Computed values

Calculations on RuCr$_{2}$ (space group Fd$\bar{3}$m) (at 4.5 GPa) with HSE06 hybrid DFT yield a near-Fermi-level density of states (DOS, window half-width ≈ 0.2 eV) of 0.590 states/eV per atom.